Calculated properties

LDA on r2SCAN+rVV10 geometries predicts that a ferroelectric Pca2_1 Hf0.5Zr0.5O2(001) film sandwiched between Mo(110) electrodes under short-circuit conditions (film 8 cation planes thick, ordered alloying, bcc Mo at the film's in-plane lattice constant, sharp monodomain, cubic fluorite reference for P, Ta monolayer substituting the top electrode's film-side first plane, polarization pointing from the bottom interface toward the top) (remark: not checked against measurements) has an internal electric field along the film normal (positive along the polarization) of -1.7 MV/cm.

RPBE on r2SCAN+rVV10 geometries predicts that an MFM capacitor at V = 0 (film: Pca21 Hf0.5Zr0.5O2 (001), both electrodes: IrO2 (100) with O termination) (8 cation planes thick, ordered alloy, rutile IrO2 strained to fit the film, abrupt single-domain model, polarization counted from cubic fluorite, with 1/2 O added for each outermost cation at its top interface, polarized toward the top interface, reached by spontaneous reversal from the opposite polarity) (remark: not checked against measurements) has an internal electric field along the film normal (positive along the polarization) of -5.2 MV/cm.

RPBE on r2SCAN+rVV10 geometries predicts that a short-circuited TiN(111)/AlN(0001)/TiN(111) capacitor with a wurtzite film and Ti-terminated electrodes (8 cation planes thick, rock-salt TiN strained to fit the film, abrupt single-domain model, with 2/3 N added for each outermost cation at its top interface, polarized toward the top interface) (remark: not checked against measurements) has an internal electric field along the film normal (positive along the polarization) of 4.5 MV/cm.

LDA on r2SCAN+rVV10 geometries predicts that a ferroelectric Pca2_1 Hf0.5Zr0.5O2(001) film sandwiched between W(110) electrodes under short-circuit conditions (8 cation planes thick, ordered alloy, bcc W strained to fit the film, abrupt single-domain model, polarization counted from cubic fluorite, with Ti in place of all the outermost cations at its top interface, polarized toward the top interface) (remark: not checked against measurements) has an internal electric field along the film normal (positive along the polarization) of 3.1 MV/cm.

self-consistent HSE06 on r2SCAN+rVV10 geometries gives (0001)-oriented wurtzite-type GaN between Mo-terminated MoN(0001) electrodes at zero bias (8 cation planes thick, NiAs-type MoN strained to fit the film, single domain) (remark: not checked against measurements; an interface reacted; a band edge is near the Fermi level in r2SCAN+rVV10, so carriers may spill into the film; a hybrid is unreliable in the metal) an internal electric field along the film normal (positive along the polarization) of 3.9 MV/cm.

r2SCAN+rVV10 gives an MFM capacitor at V = 0 (film: Pca21 ZrO2 (001), both electrodes: WN (0001) with N termination) (single-domain film of 8 cation layers, sharp interfaces, WN (NiAs structure) strained to the film lattice, P relative to cubic fluorite) (remark: not checked against measurements; the electrode is strained by up to 6.8%; an electrode reconstructed) an internal electric field along the film normal (positive along the polarization) of 11.9 MV/cm.

TASK on r2SCAN+rVV10 geometries gives a shorted capacitor of wurtzite Al0.86Sc0.14N (0001) between Ti(0001) electrodes (8 cation planes thick, ordered alloy with zigzag chains of the rarer cation, hcp Ti strained to fit the film, single domain) (remark: not checked against measurements; an interface reacted) an internal electric field along the film normal (positive along the polarization) of 7.0 MV/cm.

RPBE on r2SCAN+rVV10 geometries predicts that a shorted capacitor of wurtzite Al0.86B0.14N (0001) between Nb-ended NbN(111) electrodes (8 cation planes thick, ordered alloy with zigzag chains of the rarer cation, rock-salt NbN strained to fit the film, single domain) (remark: not checked against measurements; an electrode reconstructed; an interface reacted) has an internal electric field along the film normal (positive along the polarization) of 2.4 MV/cm.

LDA on r2SCAN+rVV10 geometries gives a metal-ferroelectric-metal stack of (001)-oriented P4mm PbZr0.5Ti0.5O3 and Rh(001) electrodes at zero bias (16 cation planes thick, ending in (Zr,Ti)O2 below and PbO above, ordered alloy, fcc Rh strained to fit the film, single domain, polarized away from the top interface) (remark: not checked against measurements; the electrode is strained by up to 6.0%; an interface reacted) an internal electric field along the film normal (positive along the polarization) of -1.4 MV/cm.

TASK on r2SCAN+rVV10 geometries gives a short-circuited TiN(111)/Al0.67Sc0.33N(0001)/TiN(111) capacitor with a wurtzite film and Ti-terminated electrodes (8 cation planes thick, ordered alloy with zigzag chains of the rarer cation, rock-salt TiN strained to fit the film, abrupt single-domain model, with Al in place of all the outermost cations at its top interface, polarized toward the top interface) (remark: not checked against measurements; the electrode is strained by up to 5.6%) an internal electric field along the film normal (positive along the polarization) of 7.1 MV/cm.

PBEsol on r2SCAN+rVV10 geometries predicts that a shorted capacitor of polar (Pca21) Hf0.5Zr0.5O2 (001) on Ti-ended TiN(111) and under Ta-ended TaN(111) (8 cation planes thick, ordered alloy, rock-salt TiN and rock-salt TaN strained to fit the film, abrupt single-domain model, polarization counted from cubic fluorite, polarized away from the top interface) (remark: not checked against measurements; an electrode reconstructed; the film became distorted at an interface) has an internal electric field along the film normal (positive along the polarization) of -3.2 MV/cm.

LDA on r2SCAN+rVV10 geometries predicts that a metal-ferroelectric-metal stack of (001)-oriented Pca2_1 Hf0.5Zr0.5O2 and Si-terminated CoSi2(001) at zero bias (film: 10 cation layers of ordered alloy, electrodes: fluorite-type CoSi2 strained to film, model: abrupt and single-domain, polarization reference: cubic fluorite) (remark: not checked against measurements; the electrode is strained by up to 5.1%) has an internal electric field along the film normal (positive along the polarization) of 0.2 MV/cm.

LDA on r2SCAN+rVV10 geometries predicts that a ferroelectric Pca2_1 Hf0.5Zr0.5O2(111) film sandwiched between Ru(0001) electrodes under short-circuit conditions (6 cation planes thick, ordered alloy, hcp Ru strained to fit the film, abrupt single-domain model, polarization counted from cubic fluorite, with Mo in place of all the outermost cations and 1 O added for each outermost cation at its top interface, polarized away from the top interface) (remark: not checked against measurements) has an internal electric field along the film normal (positive along the polarization) of -2.4 MV/cm.

TASK on r2SCAN+rVV10 geometries predicts that a shorted capacitor of tetragonal (P4mm) KNbO3 (001) between Ir(001) electrodes (16 cation planes thick, ending in NbO2 below and KO above, fcc Ir strained to fit the film, abrupt single-domain model, polarized toward the top interface, reached by spontaneous reversal from the opposite polarity) (remark: not checked against measurements; sensitive to the k-mesh; a band edge is near the Fermi level in r2SCAN+rVV10, so carriers may spill into the film) has an internal electric field along the film normal (positive along the polarization) of -1.0 MV/cm.

RPBE on r2SCAN+rVV10 geometries gives a short-circuited SrRuO3/PbTiO3/SrRuO3 (001) capacitor with a tetragonal P4mm film and RuO2-terminated electrodes (17 cation planes thick, PbO-terminated, cubic perovskite SrRuO3 electrodes strained to the film, abrupt single-domain model, with La replacing all outermost cations at the top interface, P pointing away from the top interface) (remark: not checked against measurements; sensitive to spin; carriers spilled into the film in r2SCAN+rVV10, so barriers and fields reflect a pinned band edge, not the interface) an internal electric field along the film normal (positive along the polarization) of -2.2 MV/cm.

PBEsol in Quantum ESPRESSO on r2SCAN+rVV10 geometries gives a metal-ferroelectric-metal stack of (001)-oriented Pca2_1 HfO2 and Ni-terminated NiSi2(001) at zero bias (film thickness 8 cation planes, fluorite-structured NiSi2 strained in-plane to match the film, atomically sharp interfaces, single-domain state, P measured from cubic fluorite) (remark: not checked against measurements; the electrode is strained by up to 6.7%) an internal electric field along the film normal (positive along the polarization) of 3.1 MV/cm.